- an O vacancy in amorphous In-Ga-Zn oxide (In:Ga:Zn = 1:1:2), 162-atom sample no. 8, Fermi level at the conduction band minimum, against ½O2: HSE06 (relaxed in HSE06) (remark: a learned potential made the glass; not checked against measurements; corrected for the glass's own relaxation) E_f + E_m (lowest formation energy, long-range migration barrier), q = +2 3.59 eV
- hydrogen interstitial in a-InGaZnO4, N = 168 atoms, sample 3, E_F − E_CBM = 0, with respect to ½H2: DD-PBE0 (remark: a learned potential made the glass; the activation energy is too high, to judge by measurements) E_f + E_m (lowest formation energy, long-range migration barrier), q = +1 0.72 eV